Calculated properties

At the PBEsol level, CrNi$_2$PtN (space group P4/mmm) (remark: doubtful: the cell and its end members may not have kept one structure) shows an enthalpy of mixing ΔH$_{mix}$ from the Pm$\bar{3}$m end members Ni$_3$PtN and Cr$_3$PtN of -17.27 meV per atom.